At the scalar-relativistic LDA level, an isolated neutral Na–Fe atom pair (lowest state found, E(AB) − E(A) − E(B)) (remark: not checked against measurements) shows an interatomic potential energy U(r) at r = 0.15 Å of 9814.1 eV, an interatomic potential energy U(r) at r = 0.2 Å of 5577.8 eV, an interatomic potential energy U(r) at r = 0.25 Å of 3502.0 eV, an interatomic potential energy U(r) at r = 0.3 Å of 2370.7 eV, an interatomic potential energy U(r) at r = 0.35 Å of 1614.1 eV and an interatomic potential energy U(r) at r = 0.4 Å of 1108.7 eV. At the HSE06 level, a vacancy on the Zn sublattice paired with a F-on-O substitution in wurtzite zinc oxide (P6$_{3}$mc) (most favourable atomic arrangement for each defect charge) (remark: not checked against measurements) shows a hydrostatic strain-induced shift in formation energy for charge state q = 0 at ΔV/V = -1.5% of 64 meV, a hydrostatic strain-induced shift in formation energy for charge state q = 0 at ΔV/V = +1.5% of -82 meV, a change in defect formation energy at -2% biaxial strain in the (001) plane for charge state 0 of 68 meV, a change in defect formation energy at +2% biaxial strain in the (001) plane for charge state 0 of -167 meV, a formation energy at -1% strain under [100] uniaxial stress relative to the unstrained crystal, charge state 0, energetically most favourable orientation of 2 meV and a formation energy at +1% strain under [100] uniaxial stress relative to the unstrained crystal, charge state 0, energetically most favourable orientation of -26 meV. According to RPBE on rescaled r2SCAN geometries, a freestanding nanowire (growth direction [110], diameter 1.02 nm) of NiSi$_{2}$ (nickel disilicide) (Fm-3m) (24 atoms per unit cell, composition Ni$_{8}$Si$_{16}$) (remark: this method missed its lab check on elements' work functions) has a work function of 4.66 eV. At the r2SCAN+rVV10 level, wurtzite Zn$_{0.67}$Mg$_{0.33}$O with substitutional Li on 4.17% of cations, charge-compensated by O vacancies on 2.08% of the O sublattice (fully relaxed Zn$_{30}$Mg$_{16}$Li$_{2}$O$_{47}$ supercell, one special quasi-random structure) shows an average Bader charge per Zn atom of 1.27 e, an average Bader charge per Mg atom of 1.73 e, an average Bader charge per Li atom of 0.89 e and an average Bader charge per O atom of -1.44 e. According to r2SCAN+rVV10//rev-vdW-DF2, Cl loss from adsorbed ScCl$_{3}$ to give ScCl$_{2}$* and Cl* on the Al/Sc termination of Al$_{3}$Sc(111) after preadsorption of 10.3 H atoms nm⁻² (slab cell with a surface area of 1.16 nm²) (remark: the same calculation in rev-vdW-DF2 missed its lab check on clean surfaces' barriers; the barrier may be far too high, as the path may not begin at the reactant's lowest pose; the layer rearranges into a higher form than its reference, and a lower one may exist) has a forward activation barrier from the adsorbed reactant of 0.92 eV, a transition-state energy referenced to the vapor-phase reactant of -1.59 eV and a ΔΔE_TS (covered − clean, each vs. gas phase) of 0.79 eV. According to HSE06 ΔSCF on r2SCAN+rVV10 geometries, a surface Al atom (bonded to 3 N, and to C of the adsorbate; 0.1 Å above the adsorbate-free surface's top heavy atom) beside reacted AlMe3 (split into C2H6Al (on Al and N) and CH3 (on Al)) on clean AlN(10-10) slab (at a coverage of 1.08/nm²) (remark: its lab check passed, but had no case like this; other products may be lower) has an Al 2p3/2 core-level shift with respect to the substrate line of -0.06 eV. According to LDA, Ge-doped polar orthorhombic Hf$_{0.5}$Zr$_{0.5}$O$_{2}$ (Pca2₁) with Ge on 3.12% of cation sites (fully relaxed Zr$_{16}$Hf$_{15}$GeO$_{64}$ supercell, one special quasi-random structure) (remark: not checked against measurements) has a Hill-averaged bulk modulus of 224 GPa and a shear modulus (Voigt–Reuss–Hill average) of 111 GPa. According to optB88-vdW on rev-vdW-DF2 geometries, an ordered monolayer of the carboxylic acid C11H5F17O2 (R-COOH → RCOO* + H*, R = 1H,1H,2H,2H-perfluorodecyl, H* on a surface anion) on bare (001) surface of the monoclinic polymorph of HfO$_{2}$ (packing density 2.53 molecules/nm², 2 per supercell) (remark: not checked against measurements; includes a rearrangement of the surface) has an energy change per molecule on reaction of the gas with the uncoated surface (negative if energy is released) of -3.80 eV. According to harmonic transition-state theory on r2SCAN+rVV10//rev-vdW-DF2, the reaction C2H2* → CHC* + H* on Mo(111) (remark: the same calculation in rev-vdW-DF2 missed its lab check on barriers) has a 200 °C forward rate constant, log10(k/s⁻¹) of 8.8, a 300 °C forward rate constant, log10(k/s⁻¹) of 9.6, a 400 °C forward rate constant, log10(k/s⁻¹) of 10.1, a log10 of the reverse rate constant in s⁻¹ at 300 °C, per site at unit coverages of 5.0 and a log10 of the probability of reaction per surface impingement from the gas at 300 °C of 0.0. At the r2SCAN level, interstitial Sc in diamond cubic Si (Fd-3m) (net spin 2 μB at charge +1 and 3 μB at charge 0) (remark: the spin is unsure; from an extrapolated curve; such barriers missed their lab check, and real ones can be far lower) shows a classical electron capture barrier at charge +1 from the configuration coordinate diagram of 0.13 eV and an E$_{b}$,p (classical, CC diagram, q = 0 before capture) of 1.74 eV. At the optB88-vdW//rev-vdW-DF2 level, the reaction Ru(cymene)(chd)(g) + 32 O3(g) → Ru(s) + 16 CO2(g) + 11 H2(g) + 32 O2(g) (chd: 1,3-cyclohexadiene, cymene: p-cymene) (remark: this method missed its lab check, putting depositions too far uphill) shows an electronic contribution to the reaction energy of -105.84 eV, a thermodynamic driving force as ΔG of reaction at 200 °C, each gas at 1 bar of -124.23 eV, a thermodynamic driving force as ΔG of reaction at 300 °C, each gas at 1 bar of -127.77 eV and a thermodynamic driving force as ΔG of reaction at 400 °C, each gas at 1 bar of -131.26 eV. At the B2GP-PLYP-D3(BJ)//ωB97X-D3(BJ) level, the gas-phase dissociative electron attachment e⁻ + Si(nPr)F2 → SiF2⁻ + nPr (remark: not checked against measurements) shows an E$_{th}$ (thermochemical, 0 K) of 1.37 eV. At the r2SCAN ΔSCF on r2SCAN+rVV10 geometries level, a C atom (in C12H31N4W; bonded to N and 3 C; one of 2 alike) of reacted W(NtBu)2(NMe2)2 (turned into C12H31N4W (with H from the slab, on O)) on amorphous Al2O3 with 7.2 OH per nm² (coverage 0.45 per nm²) (remark: not checked against measurements; one small patch, and a learned potential made the glass; the surface is metastable, as it has a lower form; other products may be lower) shows a core-level C 1s binding-energy shift (relative to C bonded to N and 3 C in gaseous W(NtBu)2(NMe2)2) of 0.38 eV, an initial-state part of the C 1s shift (relative to C bonded to N and 3 C in gaseous W(NtBu)2(NMe2)2) of 0.86 eV and a final-state (screening) part of the C 1s shift (relative to C bonded to N and 3 C in gaseous W(NtBu)2(NMe2)2) of -0.48 eV. At the transition-state theory on optB88-vdW//r2SCAN+rVV10 (no better than guessing on published processes) level, the initial uptake of RuO4 after the inhibitor 1,2,4-triazole (100 Pa; a full layer wherever it stays) on bare TiN(100) versus amorphous Si3N4 with 4.3 NH2 and 4.3 NH per nm² (precursor at 10 Pa) (remark: r2SCAN+rVV10 missed its lab check on sticking probabilities; first steps on ideal surfaces, not a film's selectivity; one patch of a glass that a learned potential made; the slab has a lower form; this approach missed its lab check on selectivity; uptake on TiN(100) is rough) shows a base-10 logarithm of the TiN(100)-to-Si$_{3}$N$_{4}$ uptake rate ratio at 150 °C of -8.2, a base-10 logarithm of the TiN(100)-to-Si$_{3}$N$_{4}$ uptake rate ratio at 250 °C of -6.4 and a base-10 logarithm of the TiN(100)-to-Si$_{3}$N$_{4}$ uptake rate ratio at 350 °C of -3.4. According to r2SCAN+rVV10//rev-vdW-DF2, the reaction Ti(NH3)F2* → TiF2* + NH3* on N/Ti-terminated TiN(100) (remark: the same calculation in rev-vdW-DF2 missed its lab check) has a forward activation barrier from the adsorbed reactant of 0.58 eV. At the HSE06 at r2SCAN's lattice level, a Sc-on-Si substitution paired with a C-on-Si antisite in 4H-silicon carbide (4H polytype, charge 0, Cs symmetry, local vibrational mode: the 3rd highest of 4, mostly of atoms other than the defect's C, in a phonon gap) (remark: its lab check passed, but had no case like this) shows a harmonic frequency of 682 cm⁻¹.